First-principles data

| compound | space group | theory | result |
|---|---|---|---|
| Tl4TeBr2 | I-42d | r²SCAN+rVV10 | average Bader volume per Tl atom 31.2 Å3; average Bader volume per Te atom 42.2 Å3; average Bader volume per Br atom 34.7 Å3 |
| Zn5Co3 | Fmmm | r2SCAN meta-GGA | average Bader volume per Co atom 12.6 Å3; average Bader volume per Zn atom 12.2 Å3 |
| Mn2La4As5 | P-3m1 | r²SCAN+rVV10 | average Bader volume per La atom 22.9 Å3; average Bader volume per Mn atom 15.2 Å3; average Bader volume per As atom 32.9 Å3 |
| In2Cu2Pd2TiZr | P-4m2 | r2SCAN meta-GGA | average Bader volume per Zr atom 14.1 Å3; average Bader volume per Ti atom 10.8 Å3; average Bader volume per Pd atom 20.1 Å3; average Bader volume per Cu atom 15.3 Å3; average Bader volume per In atom 17.8 Å3 |
| AuNbF10 | P-1 | r²SCAN+rVV10 | average Bader volume per Au atom 11.3 Å3; average Bader volume per Nb atom 9.0 Å3; average Bader volume per F atom 14.5 Å3 |
| ScPd4In3 | I4/mmm | r2SCAN meta-GGA | average Bader volume per Sc atom 10.5 Å3; average Bader volume per Pd atom 19.6 Å3; average Bader volume per In atom 16.8 Å3 |
| InCu2GeTe4 | I-42m | r²SCAN+rVV10 | average Bader volume per Cu atom 17.1 Å3; average Bader volume per In atom 24.8 Å3; average Bader volume per Ge atom 23.7 Å3; average Bader volume per Te atom 38.0 Å3 |
| Al3IrCa2 | P63/mmc | r2SCAN meta-GGA | average Bader volume per Ca atom 13.7 Å3; average Bader volume per Ir atom 39.2 Å3; average Bader volume per Al atom 16.8 Å3 |
| SnNiCu2 | Pmmn | r2SCAN meta-GGA | average Bader volume per Cu atom 12.2 Å3; average Bader volume per Ni atom 12.6 Å3; average Bader volume per Sn atom 16.7 Å3 |
| Ni3FeP2 | Ibam | r2SCAN meta-GGA | average Bader volume per Fe atom 9.1 Å3; average Bader volume per Ni atom 10.4 Å3; average Bader volume per P atom 13.3 Å3 |
| PdZr4N2 | Cmcm | r2SCAN meta-GGA | average Bader volume per Zr atom 14.5 Å3; average Bader volume per Pd atom 25.9 Å3; average Bader volume per N atom 13.2 Å3 |
| Ca5Pt4Ag | P4/mmm | r2SCAN meta-GGA | average Bader volume per Ca atom 13.0 Å3; average Bader volume per Pt atom 30.0 Å3; average Bader volume per Ag atom 31.6 Å3 |
| FeCuTlBr5 | C2/c | r²SCAN+U+rVV10 | average Bader volume per Tl atom 31.2 Å3; average Bader volume per Cu atom 12.7 Å3; average Bader volume per Fe atom 14.0 Å3; average Bader volume per Br atom 35.0 Å3 |
| Ga2GeAt6 | R3 | r²SCAN+rVV10 | average Bader volume per Ga atom 18.7 Å3; average Bader volume per Ge atom 22.2 Å3; average Bader volume per At atom 50.6 Å3 |
| C2H7NO3S | P21/c | r²SCAN+rVV10 | average Bader volume per C atom 8.4 Å3; average Bader volume per H atom 4.3 Å3; average Bader volume per O atom 16.7 Å3; average Bader volume per N atom 12.1 Å3; average Bader volume per S atom 5.1 Å3 |
| TlFr2Br4 | I4/mmm | r²SCAN+rVV10 | average Bader volume per Fr atom 45.8 Å3; average Bader volume per Tl atom 22.6 Å3; average Bader volume per Br atom 41.7 Å3 |